DFT results

r²SCAN predicts that KCu3S2 [C2/m] has a hydrostatic pressure coefficient of the energy gap of 34.7 meV/GPa, a calculated hydrostatic deformation potential of the gap (dE_g/dlnV) of -1.70 eV, a calculated direct-gap volume deformation potential aV of -1.48 eV and a bulk modulus (K) of 48.9 GPa.
r²SCAN gives La4Cu4O4Se3S [#99] a hydrostatic pressure coefficient of the energy gap of -9.8 meV/GPa, a calculated hydrostatic deformation potential of the gap (dE_g/dlnV) of 0.80 eV and a bulk modulus (K) of 81.7 GPa.
r2SCAN+rVV10 predicts that TlHoS2 [#166] (remark: 4f levels left out) has a hydrostatic pressure coefficient of the energy gap of -14.1 meV/GPa, a calculated hydrostatic deformation potential of the gap (dE_g/dlnV) of 0.76 eV and a bulk modulus (K) of 54.1 GPa.
r²SCAN predicts that lithium orthoplumbate (Li4PbO4) [#63] has a hydrostatic pressure coefficient of the energy gap of 10.6 meV/GPa, a calculated hydrostatic deformation potential of the gap (dE_g/dlnV) of -0.75 eV, a calculated direct-gap volume deformation potential aV of -0.75 eV and a bulk modulus (K) of 70.7 GPa.
r2SCAN+rVV10 predicts that C12H16CaK2N12O16 [#12] has a hydrostatic pressure coefficient of the energy gap of -15.3 meV/GPa, a calculated hydrostatic deformation potential of the gap (dE_g/dlnV) of 0.38 eV, a calculated direct-gap volume deformation potential aV of 0.20 eV and a bulk modulus (K) of 24.7 GPa.
r2SCAN+rVV10 gives tin diselenide (SnSe2) [#166] a hydrostatic pressure coefficient of the energy gap of -214 meV/GPa, a calculated hydrostatic deformation potential of the gap (dE_g/dlnV) of 4.93 eV, a calculated direct-gap volume deformation potential aV of 4.56 eV and a bulk modulus (K) of 23.0 GPa.
r²SCAN gives MgZn2WN4 [I-42m] a hydrostatic pressure coefficient of the energy gap of 6.4 meV/GPa, a calculated hydrostatic deformation potential of the gap (dE_g/dlnV) of -0.96 eV, a calculated direct-gap volume deformation potential aV of -0.96 eV and a bulk modulus (K) of 151 GPa.
r2SCAN+rVV10 predicts that K3SnTe3 [#14] has a hydrostatic pressure coefficient of the energy gap of 15.3 meV/GPa, a calculated hydrostatic deformation potential of the gap (dE_g/dlnV) of -0.24 eV, a calculated direct-gap volume deformation potential aV of -0.13 eV and a bulk modulus (K) of 15.6 GPa.
r2SCAN+U predicts that CaCo2(P2O7)2 [#1] has a hydrostatic pressure coefficient of the energy gap of 32.0 meV/GPa, a calculated hydrostatic deformation potential of the gap (dE_g/dlnV) of -2.56 eV, a calculated direct-gap volume deformation potential aV of -2.56 eV, a slope of ln(magnetic moment) vs. ln(volume) of -0.02 and a bulk modulus (K) of 80.0 GPa.
Experiment gives P (red) a bulk modulus of 10.9 GPa (298 K). r2SCAN+rVV10 gives fibrous red phosphorus (P) a hydrostatic pressure coefficient of the energy gap of -216 meV/GPa, a calculated hydrostatic deformation potential of the gap (dE_g/dlnV) of 2.91 eV, a calculated direct-gap volume deformation potential aV of 2.96 eV and a bulk modulus (K) of 13.5 GPa.
r²SCAN gives BaLa2ZnS5 [#140] a hydrostatic pressure coefficient of the energy gap of -27.4 meV/GPa, a calculated hydrostatic deformation potential of the gap (dE_g/dlnV) of 1.72 eV, a calculated direct-gap volume deformation potential aV of 1.72 eV and a bulk modulus (K) of 62.9 GPa.
r2SCAN+rVV10 gives C2H4N8O2Zn [#15] a hydrostatic pressure coefficient of the energy gap of -90.4 meV/GPa, a calculated hydrostatic deformation potential of the gap (dE_g/dlnV) of 2.52 eV, a calculated direct-gap volume deformation potential aV of 2.59 eV and a bulk modulus (K) of 27.9 GPa.